Computed values

* Ba2Au4Sn3Sb (C222), Ca substituting for Ba, 1 in 6: rev-vdW-DF2 (remark: doubtful: it includes the strain energy of another functional's geometry) substitution energy E_sub 0.87 eV
* Sc2CrC2 (C2/m, #12), vanadium substitutional on chromium, 1 of 6 replaced: LDA (remark: doubtful: it includes the strain energy of another functional's geometry) substitution energy E_sub -0.14 eV
* PNO (I212121, #24), Si(P), 1 of 12 replaced: vdW-DF-C09 (remark: doubtful: it includes the strain energy of another functional's geometry) substitution energy E_sub -0.20 eV
* Ca4PdAg (P4/mcc, #124), Pt(Pd), 1 of 4 replaced: HSE06 substitution energy E_sub -0.55 eV
* Nb3CN2 (P-6m2, #187), F(N) (site 2 of 3), 1 of 16 replaced: HSE06 (remark: doubtful: it includes the strain energy of another functional's geometry) substitution energy E_sub 0.11 eV
* ordered Mg0.75Hg0.25S (P-43m, #215), Na(Mg), 1 of 12 replaced: AM05 (remark: doubtful: it includes the strain energy of another functional's geometry) substitution energy E_sub 2.51 eV
* CaMgCu (Pbcm), In substituting for Mg, 1 in 8: HSE06 (remark: doubtful: it includes the strain energy of another functional's geometry) substitution energy E_sub -0.63 eV
* Lu4NiGa12 (Im-3m, #229), Zr(Lu), 1 of 8 replaced: r2SCAN (remark: doubtful) substitution energy E_sub 0.43 eV
* CdZn5S2Se4 (P1, #1), Ag(Zn) (site 5 of 5), 1 of 10 replaced: HSE06 (remark: doubtful: it includes the strain energy of another functional's geometry) substitution energy E_sub 2.51 eV
* Sc4Ge2O (I4/mmm, #139), In(Ge), 1 of 10 replaced: LDA (remark: doubtful: it includes the strain energy of another functional's geometry) substitution energy E_sub 1.02 eV
* K3PdH5 (P4/mbm, #127), Ag(K) (10-fold site), 1 of 12 replaced: r2SCAN+D3(BJ)-ATM substitution energy E_sub 1.49 eV
* Cu9Al2Ge (P4/mmm), In substituting for Ge, 1 in 4: r2SCAN substitution energy E_sub 0.11 eV